Simulation summary

We ran DFT (r2SCAN) on a neutral Zr-site vacancy (site 3 of 3) in Zr5TiZn6 [Cmmm, #65] (36-site supercell, all Δμ = 0 relative to the elemental phases) and found that its formation energy is 2.18 eV.
We ran hybrid DFT (HSE06) on Zr4MoGa3 [I4/mcm, #140] and found that its formation energy is -0.52 eV/atom.